Computed values

Calculations on orthorhombic Bi2O3 (Cmcm) with r2SCAN yield a calculated least direct gap of 1.41 eV. Measurements on Bi2O3 (β, tetragonal, P-421c) find a band gap of 2.58 eV.
Calculations on rhombohedral ZnSeF6 (R-3) with r²SCAN+rVV10 yield a calculated least direct gap of 4.61 eV.